DFT results

Ti3Ta3N7 [R3]
functional: GGA-PBEsol
volume: 10 Å³/atom